Simulation summary

1. (100)-oriented Sc5Cu2 surface in C2/c: r2SCAN meta-GGA surface energy γ 1.45 J/m^2
2. (211)-oriented Zn8TeSe7 surface in F-43m: r2SCAN meta-GGA (remark: may be polar) surface energy γ 0.69 J/m^2
3. (001)-oriented NdMnSi surface in P4/nmm: r2SCAN meta-GGA surface energy γ 0.81 J/m^2
4. (001)-oriented Ag2PbHgSe2S2 surface in C2: r²SCAN+rVV10 surface energy γ 0.31 J/m^2